| compound | symmetry | theory | mean atomic volume [A^3/atom] |
|---|---|---|---|
| Hf1 O6 Th2 | Immm | r2SCAN+rVV10 | 13.2 |